Calculated properties

Compound; Space group; Method; Result
Cu2MnI4; P-42m; r2SCAN+U+rVV10; "Cu 3d electron count per atom (filled states) 9.9; occupied Cu 3d band center relative to the valence band maximum -1.25 eV; Mn 3d electron count per atom (filled states) 5.2; occupied Mn 3d band center relative to the valence band maximum -4.69 eV; I 5p electron count per atom (filled states) 5.5; occupied I 5p band center relative to the valence band maximum -3.18 eV"
GaAm2SbO7; Imma; r2SCAN meta-GGA; "Ga 4s electron count per atom (filled states) 0.5; occupied Ga 4s band center relative to the valence band maximum -7.21 eV; Ga 4p electron count per atom (filled states) 0.8; occupied Ga 4p band center relative to the valence band maximum -5.40 eV; Am 6d electron count per atom (filled states) 1.1; occupied Am 6d band center relative to the valence band maximum -5.03 eV"
C6H9Cl3N2O5Sn; P-1; r2SCAN+rVV10; "N 2p electron count per atom (filled states) 3.6; occupied N 2p band center relative to the valence band maximum -6.25 eV; H 1s electron count per atom (filled states) 0.5; occupied H 1s band center relative to the valence band maximum -6.18 eV; Sn 5s electron count per atom (filled states) 0.9; occupied Sn 5s band center relative to the valence band maximum -8.54 eV"
Ni6SnAs; P4/mmm; r2SCAN meta-GGA; "As 4s electron count per atom (filled states) 1.7; occupied As 4s band center relative to the Fermi level -12.83 eV; As 4p electron count per atom (filled states) 3.7; occupied As 4p band center relative to the Fermi level -5.90 eV"
Pd6PtZn; Fm-3m; r2SCAN meta-GGA; "Pd 4d electron count per atom (filled states) 9.3; occupied Pd 4d band center relative to the Fermi level -2.65 eV; Pt 5d electron count per atom (filled states) 8.9; occupied Pt 5d band center relative to the Fermi level -3.13 eV; Zn 3d electron count per atom (filled states) 10; occupied Zn 3d band center relative to the Fermi level -7.00 eV"
C11H15N3O3; P21; r2SCAN+rVV10; "C 2p electron count per atom (filled states) 2.8; occupied C 2p band center relative to the valence band maximum -5.39 eV; H 1s electron count per atom (filled states) 0.7; occupied H 1s band center relative to the valence band maximum -5.54 eV; O 2p electron count per atom (filled states) 4.5; occupied O 2p band center relative to the valence band maximum -3.52 eV"
Ca2NiCoN2; Pmmm; r2SCAN meta-GGA; "Ni 3d electron count per atom (filled states) 8.7; occupied Ni 3d band center relative to the valence band maximum -2.10 eV; Co 3d electron count per atom (filled states) 7.7; occupied Co 3d band center relative to the valence band maximum -2.00 eV; N 2p electron count per atom (filled states) 4.6; occupied N 2p band center relative to the valence band maximum -4.04 eV"
Mn2RhS4; Imma; r2SCAN meta-GGA; "Mn 3d electron count per atom (filled states) 5.3; occupied Mn 3d band center relative to the Fermi level -3.42 eV; Rh 4d electron count per atom (filled states) 7.8; occupied Rh 4d band center relative to the Fermi level -3.04 eV; S 3p electron count per atom (filled states) 4.7; occupied S 3p band center relative to the Fermi level -3.92 eV"
olivine NaYbGeO4; -; r2SCAN meta-GGA; "Yb 5d electron count per atom (filled states) 1.1; occupied Yb 5d band center relative to the valence band maximum -2.94 eV; Yb 4f electron count per atom (filled states) 13; occupied Yb 4f band center relative to the valence band maximum -1.34 eV; Ge 4s electron count per atom (filled states) 0.5; occupied Ge 4s band center relative to the valence band maximum -6.76 eV"
Ca4PtAg2; R-3m; r2SCAN meta-GGA; "Pt 5d electron count per atom (filled states) 9.5; occupied Pt 5d band center relative to the Fermi level -2.91 eV; Ag 4d electron count per atom (filled states) 9.9; occupied Ag 4d band center relative to the Fermi level -5.30 eV"
KNa3Au2As2; Pm; r2SCAN meta-GGA; "K 3p electron count per atom (filled states) 6.0; occupied K 3p band center relative to the valence band maximum -14.30 eV; Au 5d electron count per atom (filled states) 9.7; occupied Au 5d band center relative to the valence band maximum -4.01 eV; As 4s electron count per atom (filled states) 1.8; occupied As 4s band center relative to the valence band maximum -10.14 eV"
Ti4VFe; C2/m; r2SCAN meta-GGA; "Ti 3d electron count per atom (filled states) 3.0; occupied Ti 3d band center relative to the Fermi level -1.45 eV; V 3d electron count per atom (filled states) 3.9; occupied V 3d band center relative to the Fermi level -1.39 eV; Fe 3d electron count per atom (filled states) 6.9; occupied Fe 3d band center relative to the Fermi level -2.00 eV"
6H-RbNiF3; -; r2SCAN+U; "Rb 4p electron count per atom (filled states) 6.0; occupied Rb 4p band center relative to the valence band maximum -7.57 eV; Ni 3d electron count per atom (filled states) 8.2; occupied Ni 3d band center relative to the valence band maximum -1.59 eV; F 2p electron count per atom (filled states) 5.8; occupied F 2p band center relative to the valence band maximum -2.42 eV"
HfZrBiP; P63mc; r2SCAN meta-GGA; "Bi 6p electron count per atom (filled states) 3.6; occupied Bi 6p band center relative to the Fermi level -2.79 eV; P 3p electron count per atom (filled states) 3.7; occupied P 3p band center relative to the Fermi level -4.28 eV"
Cs3ScSb2Te6; C2/m; r2SCAN+rVV10; "Sb 5p electron count per atom (filled states) 2.6; Te 5s electron count per atom (filled states) 1.8; occupied Te 5s band center relative to the valence band maximum -10.48 eV; Te 5p electron count per atom (filled states) 4.7; occupied Te 5p band center relative to the valence band maximum -1.85 eV"
Ag2SnF6; P42/mnm; r2SCAN meta-GGA; "F 2p electron count per atom (filled states) 5.6; occupied F 2p band center relative to the valence band maximum -4.20 eV"
AcAl2AmO6; P42/ncm; r2SCAN meta-GGA; "Al 3p electron count per atom (filled states) 0.6; occupied Al 3p band center relative to the valence band maximum -5.56 eV; Ac 6d electron count per atom (filled states) 1.1; occupied Ac 6d band center relative to the valence band maximum -4.35 eV; Ac 5f electron count per atom (filled states) 0.5; occupied Ac 5f band center relative to the valence band maximum -3.97 eV"
C11H12N4O; P-1; r2SCAN+rVV10; "C 2p electron count per atom (filled states) 2.7; occupied C 2p band center relative to the valence band maximum -5.09 eV; H 1s electron count per atom (filled states) 0.7; occupied H 1s band center relative to the valence band maximum -6.12 eV; O 2p electron count per atom (filled states) 4.7; occupied O 2p band center relative to the valence band maximum -3.19 eV"
ordered Tl2Te0.5Se2.5; I4/m; r2SCAN+rVV10; "Tl 6s electron count per atom (filled states) 1.7; occupied Tl 6s band center relative to the Fermi level -5.05 eV; Tl 6p electron count per atom (filled states) 1.3; Te 5s electron count per atom (filled states) 1.9; occupied Te 5s band center relative to the Fermi level -11.71 eV; Te 5p electron count per atom (filled states) 3.4"
Rh4Zn3Ge; P4/mmm; r2SCAN meta-GGA; "Ge 4p electron count per atom (filled states) 2.9; occupied Ge 4p band center relative to the Fermi level -4.64 eV"
Zr6MnSb2; P-62m; r2SCAN meta-GGA; "Sb 5p electron count per atom (filled states) 3.7; occupied Sb 5p band center relative to the Fermi level -3.58 eV"
MgTaCo2; Fm-3m; r2SCAN meta-GGA; "Ta 5d electron count per atom (filled states) 4.3; occupied Ta 5d band center relative to the Fermi level -2.81 eV; Co 3d electron count per atom (filled states) 7.9; occupied Co 3d band center relative to the Fermi level -2.46 eV"
La2SbSe5; Pbam; r2SCAN+rVV10; "Se 4p electron count per atom (filled states) 4.5; occupied Se 4p band center relative to the Fermi level -2.73 eV"
ZrTeS; Pm; r2SCAN+rVV10; "Zr 4d electron count per atom (filled states) 2.9; Te 5s electron count per atom (filled states) 1.8; occupied Te 5s band center relative to the Fermi level -11.06 eV; Te 5p electron count per atom (filled states) 4.2; occupied Te 5p band center relative to the Fermi level -2.61 eV; S 3p electron count per atom (filled states) 4.6"
Sr4MgAg; P21/m; r2SCAN meta-GGA; "Ag 4d electron count per atom (filled states) 9.9; occupied Ag 4d band center relative to the Fermi level -4.97 eV"
WSb3(PO4)6; R3; r2SCAN+U; "P 3p electron count per atom (filled states) 1.0; occupied P 3p band center relative to the valence band maximum -7.13 eV; O 2p electron count per atom (filled states) 4.9; occupied O 2p band center relative to the valence band maximum -4.96 eV"
RbAgZnSe2; Cmme; r2SCAN+rVV10; "Rb 4p electron count per atom (filled states) 6.0; occupied Rb 4p band center relative to the valence band maximum -11.24 eV; Ag 4d electron count per atom (filled states) 9.8; occupied Ag 4d band center relative to the valence band maximum -3.71 eV; Zn 3d electron count per atom (filled states) 10; occupied Zn 3d band center relative to the valence band maximum -6.59 eV"
CrNi6Pt2; C2/m; r2SCAN meta-GGA; "Cr 3d electron count per atom (filled states) 5.1; occupied Cr 3d band center relative to the Fermi level -2.03 eV; Ni 3d electron count per atom (filled states) 8.8; occupied Ni 3d band center relative to the Fermi level -2.09 eV; Pt 5d electron count per atom (filled states) 9.0; occupied Pt 5d band center relative to the Fermi level -3.98 eV"
Si(PO4)(OH); C2/c; r2SCAN meta-GGA; "O 2p electron count per atom (filled states) 5.1; occupied O 2p band center relative to the valence band maximum -3.59 eV"
Mg4AuSn; R-3m; r2SCAN meta-GGA; "Au 5d electron count per atom (filled states) 9.8; occupied Au 5d band center relative to the Fermi level -5.08 eV; Sn 5s electron count per atom (filled states) 1.7; occupied Sn 5s band center relative to the Fermi level -7.48 eV; Sn 5p electron count per atom (filled states) 4.5; occupied Sn 5p band center relative to the Fermi level -2.13 eV"
Cu2ZnB2O6; P21/c; r2SCAN+U; "Cu 3d electron count per atom (filled states) 9.2; occupied Cu 3d band center relative to the valence band maximum -3.33 eV; Zn 3d electron count per atom (filled states) 9.9; occupied Zn 3d band center relative to the valence band maximum -4.21 eV; B 2p electron count per atom (filled states) 1.1; occupied B 2p band center relative to the valence band maximum -5.49 eV"
YSc2RhPd2Sn3; Amm2; r2SCAN meta-GGA; "Y 4d electron count per atom (filled states) 2.1; occupied Y 4d band center relative to the Fermi level -2.61 eV; Sc 3d electron count per atom (filled states) 1.8; occupied Sc 3d band center relative to the Fermi level -2.10 eV; Rh 4d electron count per atom (filled states) 8.4; occupied Rh 4d band center relative to the Fermi level -2.73 eV"